Simulation summary

According to GGA-PBEsol, monoclinic CoFe(010) surface (P2_1/m) (5.9 Å thin film) has a surface energy of 2.69 J/m².

According to PBEsol+D3(BJ), tetragonal Ga2AlNAs2(100) surface (I-4m2) (7.6 Å thin film) has a work function of 4.79 eV.

At the GGA-PBEsol level, a neutral O monovacancy (site 1 of 5) in trigonal Ba3Sr2Ta2Nb2O15 (P3m1) (24-site supercell, all Δμ = 0 relative to the elemental phases) shows a formation energy of 5.84 eV.

At the GGA-PBEsol level, face-centered tetragonal In(100) surface (16.8 Å thin film) shows a density of states within about 0.2 eV of the Fermi level of 0.401 states/eV per atom.